First-principles data

[DFT-r2SCAN] Cu at the Σ5 (210)[001] symmetric tilt grain boundary in fcc Ir, substituting for Ir 1.8 Å from the boundary plane, one solute atom per 0.83 nm² (remark: this method missed its lab check): solute segregation energy, referenced to a substitutional site in bulk Ir (negative values favour segregation) = 0.00 eV
[RPBE] Co at the Ir/TiN coincidence phase boundary with (111) planes facing each other and N-terminated TiN, 1.02 nm² of interface per solute atom, surface cell ratio 16:13, relative rotation 13.9°, residual TiN strain 0.8% / 0.8% (remark: not checked against measurements; an idealized interface, with no sites tried inside the TiN): segregation energy at the most stable site, relative to a substitutional site in bulk Ir (negative = favorable segregation) = -0.40 eV
[DFT-r2SCAN] Th at the coincidence interface of Ir(111) with β-Si3N4(0001), substituting for Ir 0.3 Å from the interface plane, one solute atom per 1.60 nm², matched at 25:3 surface cells, rotated by 30°, Si3N4 strained by 3.2% and 3.2% (remark: not checked against measurements; an idealized interface, with no sites tried inside the Si3N4): solute segregation energy, referenced to a substitutional site in bulk Ir (negative values favour segregation) = -4.60 eV